formula; space group; functional; result; observed
Cd₂K₂O₇Si₂; P-31m; PBE0, of the electrons alone, at long wavelengths; "birefringence 0.011; refractive index 1.736"; -
AuK₂P; Cmcm; strained cells' stresses (r2SCAN); longitudinal modulus, as AMSET was given it 40 GPa; -
Br₂Er₂Si; P-3m1; r2SCAN+rVV10; "free path beyond which half of the heat is carried at 300 K by the Boltzmann equation in r2SCAN 34.1 nm; share of the heat-carrying phonons' scattering that is by four-phonon collisions at 300 K by the Boltzmann equation in r2SCAN 11.7 %"; -
alpha-Li₂O; -; r2SCAN+rVV10; "density 2.09 g/cm³; energy above competing phases -735 meV/atom; cohesive energy 4.04 eV/atom"; density = 2010 kg/m³ (298 K, theoretical density), cohesive energy = 279.5 kcal/mol (atomization energy per formula unit)
MgSe₃Zn₂; Cc; r2SCAN+rVV10; lattice thermal conductivity in its best direction at 300 K by the Boltzmann equation in r2SCAN 12.27 W/(m K); -
FeNdO₃; Pnma; r2SCAN+U; bulk modulus 184 GPa; -
CaMgZn₄; F-43m; r2SCAN; net moment 0.00 μB/atom; -
AgInMg₂Te₄; I-42m; r2SCAN+rVV10; volume 33.4 Å³/atom; -
Mg₂O₃Zn; P-3m1; r2SCAN; bulk modulus 175 GPa; -
LaO₃Sc; Pnma; a learned potential, quasi-harmonic to first order, on a structure that the potential relaxed and DFT didn't; thermal expansion along c at 300 K by a learned potential 8.0 10⁻⁶/K; -
MoO₆Sc₂; P321; PBE0, of the electrons alone, at long wavelengths; "birefringence 0.086; refractive index 2.186"; -
MgZnS2; P-4m2; derived from first-order quasi-harmonic phonons in HSE06 (with r2SCAN's k-mesh correction); mismatch between 17 × 10⁻⁶/K and the mean linear thermal expansion at 300 K by HSE06 10.72 10⁻⁶/K; -